Calculated properties

| Compound | Space group | Method | Remark | InGaPAs–InAlPAs mixing energy (I212121 endmembers as reference) [meV per atom] |
|---|---|---|---|---|
| ordered In<sub>0.5</sub>Al<sub>0.125</sub>Ga<sub>0.375</sub>P<sub>0.5</sub>As<sub>0.5</sub> | P1, #1 | r2SCAN+D3(BJ) | doubtful: it includes the strain energy of another functional's geometry | 0.570 |